DFT results

| crystal | system | theory | remark | result |
|---|---|---|---|---|
| interstitial O at the coincidence interface of tetragonal MoSi2(110) with Ti(0001) | one solute atom per 0.71 nm², matched at 4:9 surface cells, rotated by 0.1°, Ti strained by 2.8% and 2.5% | r²SCAN | not checked against measurements; an idealized interface, with no sites tried inside the Ti | ground-state-site segregation energy from an interstitial site in bulk MoSi2 (negative if energetically favourable) -6.00 eV |
| interstitial N at the coincidence interface of tetragonal MoSi2(110) with N-terminated WC-type TaN(0001) | most stable interstitial site, one solute atom per 0.71 nm², matched at 4:9 surface cells, rotated by 0.1°, TaN strained by 2.8% and 2.5% | r²SCAN | not checked against measurements; an idealized interface, with no sites tried inside the TaN | energy of the segregated solute minus that of the solute at an interstitial site in bulk MoSi2 -3.67 eV |
| interstitially dissolved O at the (103)[010] symmetric tilt boundary in C11b MoSi2 | most stable interstitial site, one solute atom per 0.99 nm² | r²SCAN | not checked against measurements | energy of the segregated solute minus that of the solute at an interstitial site in bulk MoSi2 -1.35 eV |
| interstitial N at the coincidence interface of tetragonal MoSi2(110) with two sheets of graphene | one solute atom per 0.71 nm², matched at 4:13 surface cells, rotated by 13.9°, graphene strained by 2.1% and 1.8% | rev-vdW-DF2 | not checked against measurements; an idealized interface, with no sites tried inside the graphene | ground-state-site segregation energy from an interstitial site in bulk MoSi2 (negative if energetically favourable) -3.85 eV |